monoclinic ZrSn2S6 in C2/m, #12, two-dimensional crystal, 1 layer
functional: PBE+D3(BJ)
nearest-neighbor distance averaged over all atoms: 2.566 Å
distance between the outermost atomic planes: 2.993 Å
a: 3.649 Å
b-axis lattice constant: 19.08 Å

tetragonal copper monoxide(101) surface in P42/mmc, #131, 5.0 Å film
functional: GGA-PBEsol
nearest-neighbor distance averaged over all atoms: 1.837 Å
slab thickness d between the centres of the outermost atoms: 3.487 Å
shortest interatomic distance d_min: 1.813 Å

rhombohedral GST-124 in R3m, #160, two-dimensional crystal, 1 layer
functional: rev-vdW-DF2
nearest-neighbor distance averaged over all atoms: 2.980 Å
distance between the outermost atomic planes: 11.15 Å
a: 4.235 Å

tetragonal niobium(III) nitride(110) surface in I41md, #109, 4.1 Å film
functional: GGA-PBEsol
nearest-neighbor distance averaged over all atoms: 2.075 Å
slab thickness d between the centres of the outermost atoms: 2.841 Å
shortest interatomic distance d_min: 2.043 Å

trigonal ordered CuIn0.5Al0.5O2(11-20) surface in P-3m1, #164, 4.7 Å film
functional: GGA-PBE
nearest-neighbor distance averaged over all atoms: 1.872 Å
slab thickness d between the centres of the outermost atoms: 3.382 Å
shortest interatomic distance d_min: 1.788 Å

hexagonal TiMoN2(11-20) surface in P-6m2, #187, 4.3 Å film
functional: GGA-PBE
nearest-neighbor distance averaged over all atoms: 2.040 Å
slab thickness d between the centres of the outermost atoms: 2.701 Å
shortest interatomic distance d_min: 1.995 Å

monoclinic ordered In0.75Ga0.25P(010) surface in Cm, #8, 8.1 Å film
functional: r²SCAN
nearest-neighbor distance averaged over all atoms: 2.433 Å
slab thickness d between the centres of the outermost atoms: 6.892 Å
shortest interatomic distance d_min: 2.305 Å

monoclinic InAlS3 in Cm, #8, two-dimensional crystal, 3 layers
functional: PBE+D3(BJ)
nearest-neighbor distance averaged over all atoms: 2.395 Å
distance between the outermost atomic planes: 23.76 Å
average interlayer distance d: 8.926 Å

ScInN2 in R-3m, (10-10) surface, 4.7 Å film
functional: GGA-PBEsol
nearest-neighbor distance averaged over all atoms: 2.093 Å
slab thickness d between the centres of the outermost atoms: 4.968 Å
shortest interatomic distance d_min: 1.975 Å

hexagonal MoSeTe in P63mc, #186, two-dimensional crystal, 3 layers
functional: rev-vdW-DF2
nearest-neighbor distance averaged over all atoms: 2.612 Å
distance between the outermost atomic planes: 17.13 Å
average interlayer distance d: 6.817 Å

monoclinic ordered NiGe0.5Si0.5(100) surface in P21, #4, 13.8 Å film
functional: GGA-PBEsol
nearest-neighbor distance averaged over all atoms: 2.339 Å
slab thickness d between the centres of the outermost atoms: 12.61 Å
shortest interatomic distance d_min: 2.242 Å

aluminium, (111) thin film, about 12 Å thick, with In for the outermost Al
functional: GGA-PBE
nearest-neighbor distance averaged over all atoms: 2.858 Å
distance between the outermost atomic planes: 10.16 Å
substituent–host nearest-neighbor distance in the film: 3.201 Å

tetragonal ZrTi2N3(110) surface in I4/mmm, #139, 8.7 Å film
functional: GGA-PBEsol
nearest-neighbor distance averaged over all atoms: 2.056 Å
slab thickness d between the centres of the outermost atoms: 6.752 Å
shortest interatomic distance d_min: 1.977 Å

hexagonal CuBi(10-10) surface in P63/mmc, #194, 11.3 Å film
functional: GGA-PBEsol
nearest-neighbor distance averaged over all atoms: 2.627 Å
slab thickness d between the centres of the outermost atoms: 9.817 Å
shortest interatomic distance d_min: 2.491 Å

cubic Ag2O in Pn-3m, (111) surface, 5.4 Å film
functional: GGA-PBEsol
nearest-neighbor distance averaged over all atoms: 2.046 Å
slab thickness d between the centres of the outermost atoms: 4.168 Å
shortest interatomic distance d_min: 2.018 Å

tetragonal CoCu2(001) surface in I4/mmm, #139, 22.0 Å film
functional: GGA-PBEsol
nearest-neighbor distance averaged over all atoms: 2.459 Å
slab thickness d between the centres of the outermost atoms: 20.14 Å
shortest interatomic distance d_min: 2.459 Å

Bi2Te3 in R-3m, sheet, 1 layer
functional: PBE+D3(BJ)
nearest-neighbor distance averaged over all atoms: 3.094 Å
distance between the outermost atomic planes: 7.581 Å
a: 4.351 Å

tetragonal niobium monoarsenide(100) surface in I41md, #109, 3.4 Å film
functional: GGA-PBEsol
nearest-neighbor distance averaged over all atoms: 2.502 Å
slab thickness d between the centres of the outermost atoms: 4.928 Å
shortest interatomic distance d_min: 2.463 Å

monoclinic SnPtS2Se2 in Pm, #6, two-dimensional crystal, 3 layers
functional: PBE+D3(BJ)
nearest-neighbor distance averaged over all atoms: 2.479 Å
distance between the outermost atomic planes: 13.71 Å
average interlayer distance d: 5.394 Å

alpha-PtO2 in P-3m1, sheet, 2 layers
functional: PBE+D3(BJ)
nearest-neighbor distance averaged over all atoms: 2.046 Å
distance between the outermost atomic planes: 6.122 Å
average interlayer distance d: 4.225 Å

orthorhombic RuNbO4(100) surface in Cmmm, #65, 9.7 Å film
functional: GGA-PBEsol
nearest-neighbor distance averaged over all atoms: 1.944 Å
slab thickness d between the centres of the outermost atoms: 8.894 Å
shortest interatomic distance d_min: 1.835 Å

GaInN2 in R-3m, (10-10) surface, 4.5 Å film
functional: GGA-PBEsol
nearest-neighbor distance averaged over all atoms: 1.977 Å
slab thickness d between the centres of the outermost atoms: 4.518 Å
shortest interatomic distance d_min: 1.782 Å

hexagonal HfMoN2(11-20) surface in P-6m2, #187, 4.5 Å film
functional: GGA-PBEsol
nearest-neighbor distance averaged over all atoms: 2.032 Å
slab thickness d between the centres of the outermost atoms: 2.993 Å
shortest interatomic distance d_min: 2.005 Å

NaLiCl2 in R-3m, (11-20) surface, 5.6 Å film
functional: GGA-PBEsol
nearest-neighbor distance averaged over all atoms: 2.523 Å
slab thickness d between the centres of the outermost atoms: 3.895 Å
shortest interatomic distance d_min: 2.418 Å

orthorhombic W2Co2BAs(100) surface in Pmn21, #31, 6.8 Å film
functional: GGA-PBEsol
nearest-neighbor distance averaged over all atoms: 2.142 Å
slab thickness d between the centres of the outermost atoms: 5.692 Å
shortest interatomic distance d_min: 1.934 Å

monoclinic ordered W0.2Mo0.8(100) surface in C2/m, #12, 6.5 Å film
functional: GGA-PBE
nearest-neighbor distance averaged over all atoms: 2.609 Å
slab thickness d between the centres of the outermost atoms: 4.857 Å
shortest interatomic distance d_min: 2.581 Å

tetragonal TaPO5(100) surface in P4/nmm, #129, 9.7 Å film
functional: GGA-PBEsol
nearest-neighbor distance averaged over all atoms: 1.632 Å
slab thickness d between the centres of the outermost atoms: 9.155 Å
shortest interatomic distance d_min: 1.471 Å

Ni2GaAs in Pmc21, (010) surface, 17.0 Å film
functional: GGA-PBEsol
nearest-neighbor distance averaged over all atoms: 2.316 Å
slab thickness d between the centres of the outermost atoms: 15.39 Å
shortest interatomic distance d_min: 2.227 Å

SrCu2Sb2 in P4/nmm, (100) surface, 4.5 Å film
functional: GGA-PBEsol
nearest-neighbor distance averaged over all atoms: 2.656 Å
slab thickness d between the centres of the outermost atoms: 2.919 Å
shortest interatomic distance d_min: 2.544 Å

Mg2ZnO3 in C2/m, (100) surface, 12.8 Å film
functional: GGA-PBE
nearest-neighbor distance averaged over all atoms: 2.122 Å
slab thickness d between the centres of the outermost atoms: 10.72 Å
shortest interatomic distance d_min: 2.097 Å

2H-TaS2 in P63/mmc, sheet, 3 layers
functional: PBE+D3(BJ)
nearest-neighbor distance averaged over all atoms: 2.468 Å
distance between the outermost atomic planes: 15.18 Å
average interlayer distance d: 6.022 Å

greenockite (cadmium monosulfide), (11-20) facet, 4.1 Å film
functional: r²SCAN
nearest-neighbor distance averaged over all atoms: 2.468 Å
slab thickness d between the centres of the outermost atoms: 2.412 Å
shortest interatomic distance d_min: 2.468 Å